Simulation summary

When Ti3NbC4 (Pmmm) is calculated with r2SCAN meta-GGA, the theoretical E_gap is 0.00 eV.
When Pb5SrTe6 (C2/m) is calculated with RS-DDH, the theoretical E_gap is 1.39 eV.
We ran HISS on AuNb2B2 (Cmmm) and found that its theoretical E_gap is 0.00 eV.
We ran HSE06 hybrid DFT on ordered NbAs0.25P0.75 (C2) (+0.75% equibiaxial strain in (001)) and found that its theoretical E_gap is 0.00 eV.
When ordered Al0.25In0.75N (P-43m) is calculated with GW (G0W0 from r²SCAN), the theoretical E_gap is 1.43 eV.
When Ni3Nb (Pm-3m) is calculated with r²SCAN+SOC, the theoretical E_gap is 0.00 eV.
We ran HSE06 hybrid DFT on CaRh2Sn2 (Fmmm) and found that its theoretical E_gap is 0.00 eV.
When Hg4Zn2STe5 (P3m1) is calculated with r2SCAN meta-GGA, the theoretical E_gap is 0.00 eV.